[DFT-r2SCAN] tetragonal CeRhIn5 (space group P4/mmm, #123): calculated density = 8.21 g/cm3
[r2SCAN+rVV10] triclinic C12H8N2O9P2VZn2 (space group P-1, #2): ΔE_hull = 142 meV atom⁻¹, cohesive energy of the solid = 5.39 eV atom⁻¹, calculated density = 2.47 g/cm3
[DFT-r2SCAN] NH4Zn4(NH3)(PO4)3 (space group P-1): V/N = 11.1 Å^3/atom
[DFT-r2SCAN] hexagonal Y2Al (space group P6_3/mmc, #194): N(EF) = 1.05 per eV per atom
[r2SCAN+U] tetragonal Ba5Fe3F19 (space group I4/m, #87): occupation n_5p per Ba atom = 5.9, occupied Ba 5p band center relative to the valence band maximum = -9.12 eV, occupation n_3d per Fe atom = 5.5, occupied Fe 3d band center relative to the valence band maximum = -5.08 eV, occupation n_2p per F atom = 5.8, occupied F 2p band center relative to the valence band maximum = -2.02 eV
[r2SCAN+rVV10] CsRb2At3 (space group P-3m1): mean Bader effective charge QB of Cs = 0.79 e, mean Bader effective charge QB of Rb = 0.81 e, mean Bader effective charge QB of At = -0.80 e
[DFT-r2SCAN] Heusler Ru2TaAl (space group Fm-3m): CIELAB lightness L* = 77, CIE a* = 0.00, CIELAB yellow-blue coordinate b* = -1, CIELAB chroma = 1
[DFT-HSE06] cubic SrCaIr4 (space group F-43m, #216): computed VBM–CBM gap = 0.00 eV
[r2SCAN shifted to the HSE06 gap] monoclinic YWN3 (space group C2/m, #12): long-wavelength index of refraction = 2.76, optical permittivity ε_opt = 7.61, real refractive index (589 nm) = 3.05, double refraction at long wavelengths = 0.500, Δn at 589 nm = 0.634, photon energy hν at the 1 per micron onset of direct absorption = 1.68 eV
[DFT-r2SCAN] monoclinic MnNiSi2 (space group P2_1, #4): maximum ρλ over the transport axes = 134 ×10⁻¹⁶ Ω m²
[DFT-HSE06] orthorhombic Pb2FePuO8 (space group Cmmm, #65): computed VBM–CBM gap = 2.29 eV
[DFT-r2SCAN] half-Heusler MgPtSn: bulk modulus K = 103 GPa